Task: estimate the scalar-relativistic Hartree-Fock result for a neutral N atom interacting with a neutral Ne atom in vacuum (lowest electronic state found, classical scattering by the repulsive part of the potential, by centre-of-mass energy) (remark: not checked against measurements).
Answer: σ_m at 100 eV 1.45 Å², σ_m at 300 eV 0.769 Å², σ_m at 1000 eV 0.323 Å² and σ_m at 3000 eV 0.111 Å²